We ran B2GP-PLYP-D3(BJ)//ωB97X-D3(BJ) on electron-induced heterolytic cleavage of gas-phase YS into the Y cation and the S anion (remark: not checked against measurements; a ground state's spin is unsure) and found that its 0 K thermochemical limit for the reaction is 9.54 eV.

We ran r2SCAN-D4//ωB97X-D3(BJ) on the gas-phase dissociative ionization e⁻ + Mg(NH2)(OiPr) → Mg(OiPr) + NH2⁺ + 2 e⁻ (remark: not checked against measurements) and found that its 0 K thermochemical limit for the reaction is 14.36 eV.

When the gas-phase ion-pair formation e⁻ + MePO3H2 → CH3P(O)OH⁺ + OH⁻ + e⁻ (parent molecule: methylphosphonic acid) is calculated with B2GP-PLYP-D3(BJ)//ωB97X-D3(BJ) (remark: not checked against measurements), the 0 K thermochemical limit for the reaction is 10.81 eV.

We ran PBE0-D3(BJ)//ωB97X-D3(BJ) on the gas-phase dissociative ionization e⁻ + InF3(SMe2) → InF2(SMe2)⁺ + F + 2 e⁻ (remark: not checked against measurements) and found that its 0 K thermochemical limit for the reaction is 11.77 eV.

We ran r2SCAN-D4//ωB97X-D3(BJ) on dissociative electron ionisation of an isolated BiBr molecule into Bi⁺, neutral Br and 2 outgoing electrons (remark: not checked against measurements; an atom's spin-orbit lowering may be too small) and found that its 0 K thermochemical limit for the reaction is 10.23 eV.

When the gas-phase DI channel e⁻ + HfCl<sub>2</sub>(NH<sub>2</sub>) → 2e⁻ + HfCl(NH<sub>2</sub>)⁺ + Cl is calculated with B2GP-PLYP-D3(BJ)//ωB97X-D3(BJ) (remark: not checked against measurements), the 0 K thermochemical limit for the reaction is 12.08 eV.

When gas-phase negative ion formation via e⁻ + SiFBrI → SiFI⁻ + Br is calculated with r2SCAN-D4//ωB97X-D3(BJ) (remark: not checked against measurements), the 0 K thermochemical limit for the reaction is 1.16 eV.

We ran B2GP-PLYP-D3(BJ)//ωB97X-D3(BJ) on the gas-phase ion-pair formation e⁻ + AlMe(SH) → AlMe⁺ + SH⁻ + e⁻ (remark: not checked against measurements) and found that its 0 K thermochemical limit for the reaction is 8.07 eV.